When ZnPdIn2Te4 (#121) is calculated with HSE06, the calculated direct band gap is 0.08 eV.